First-principles data

compound  case  theory  remark  NQCC C_Q for ¹⁷O [MHz]  quadrupole asymmetry parameter η
a-InGaZnO4  O atom (bonded to 3 In; 3.77 Å from the defect) at interstitial H (charge +1; as a hydroxyl; nearest metals In at 2.4 Å, Zn at 2.5 Å, Zn at 2.6 Å, In at 2.6 Å and Ga at 2.7 Å)  r²SCAN  such values missed their lab check; a learned potential made the glass; the sign means little, as η is near 1  4.53  0.95